{"formula": "aluminum nitride (AlN)", "sg": "P6_3mc, no. 186", "case": "struck N lattice atom, wurtzite phase, 15.7 eV PKA bonded to 4 Al, 192 atoms, T = 0 K, launched ~3° off [10-10] and 59° off the vector to a bonded neighbor, aimed to miss the Al atom 3.6 Å ahead by 0.5 Å, one MD run", "xc": "r²SCAN", "remark": "not checked against measurements", "excess energy of the relaxed damaged cell over the undamaged cell [eV]": 9.44}
{"formula": "Ge", "sg": "Fd-3m, no. 227", "case": "struck Ge lattice atom, PKA coordinated by 4 Ge, 144-atom supercell, 0 K, recoil direction [-0.04 -0.73 1], 35° from the direction to a bonded neighbor, impact parameter 0.6 Å with the Ge atom 4.0 Å ahead, single trajectory, PKA energy 51.4 eV", "xc": "HSE06 on r²SCAN geometries", "remark": "not checked against measurements", "excess energy of the relaxed damaged cell over the undamaged cell [eV]": 6.45}
{"formula": "Al2O3", "case": "recoiling O atom, corundum structure, bonded to 4 Al, 190-atom cell at 0 K, kicked along [-0.2 -0.8 1 -0.17], 61° from pointing at a bonded neighbour, on a line that passes 0.9 Å from the Al atom 3.1 Å ahead, one trajectory after a recoil of 24.8 eV", "xc": "RPBE on r²SCAN geometries", "remark": "not checked against measurements", "excess energy of the relaxed damaged cell over the undamaged cell [eV]": 10.86}
{"formula": "SiGe", "sg": "F-43m, no. 216", "case": "struck Si lattice atom, struck atom bonded to 4 Ge, 20.6 eV transferred, single event, 144 atoms per cell, 0 K, initial momentum ~3° off [110] and 38° off the direction to a bonded atom, Si lying 3.9 Å downrange at a lateral offset of 0.2 Å", "xc": "HSE06 on r²SCAN geometries", "remark": "not checked against measurements", "excess energy of the relaxed damaged cell over the undamaged cell [eV]": 7.07}
{"formula": "C", "sg": "Fd-3m, no. 227", "case": "struck C lattice atom, PKA coordinated by 4 C, 184-atom supercell, 0 K, recoil direction [-1 -0.48 0.9], 16° from the direction to a bonded neighbor, impact parameter 0.4 Å with the C atom 1.5 Å ahead, single trajectory, PKA energy 56.3 eV", "xc": "HSE06 on r²SCAN geometries", "remark": "not checked against measurements; run without spin, though a magnetic state lies lower", "excess energy of the relaxed damaged cell over the undamaged cell [eV]": 17.38}
{"formula": "Si3N4", "case": "recoiling N atom, β-Si3N4 structure, on a threefold axis, bonded to 3 Si, 182-atom cell at 0 K, kicked about 3° off the line of one of its bonds, away from that neighbour, 58° from pointing at a bonded neighbour, 92° from the c axis, on a line that passes 1.2 Å from the N atom 2.5 Å ahead", "xc": "r²SCAN molecular dynamics", "remark": "not checked against measurements", "stored energy of the relaxed damage for a recoil energy of 17.2 eV [eV]": 8.47}
{"formula": "gallium arsenide (GaAs)", "sg": "F-43m, no. 216", "case": "struck As lattice atom, single 13.1 eV recoil event, 4 Ga nearest neighbours, 144-atom supercell at 0 K, initial velocity ~3° from [100] and 52° from the vector to one of those neighbours, aimed to miss the Ga atom 4.3 Å ahead by 1.9 Å", "xc": "PBEsol on r²SCAN geometries", "remark": "not checked against measurements", "excess energy of the relaxed damaged cell over the undamaged cell [eV]": 6.65}
{"formula": "SiC", "sg": "F-43m", "case": "recoiling C atom, bonded to 4 Si, 184-atom cell at 0 K, kicked about 3° off [110], 33° from pointing at a bonded neighbour, on a line that passes 0.2 Å from the C atom 3.1 Å ahead, one trajectory after a recoil of 24.8 eV", "xc": "PBEsol on r²SCAN geometries", "remark": "not checked against measurements", "excess energy of the relaxed damaged cell over the undamaged cell [eV]": 6.80}
{"formula": "magnesium oxide (MgO)", "sg": "Fm-3m, no. 225", "case": "struck O lattice atom, single 67.5 eV recoil event, 6 Mg nearest neighbours, 184-atom supercell at 0 K, initial velocity ~3° from [111] and 53° from the vector to one of those neighbours, aimed to miss the Mg atom 3.6 Å ahead by 0.2 Å", "xc": "RPBE on r²SCAN geometries", "remark": "not checked against measurements", "excess energy of the relaxed damaged cell over the undamaged cell [eV]": 9.80}